Simulation summary

Ge3Sn2Pb3 (Fmm2, #42); PBEsol (remark: doubtful: the cell and its end members may not have kept one structure); energy of mixing from Ge3Sn5 and Ge3Pb5 in the Fmm2 structure 14.47 meV/atom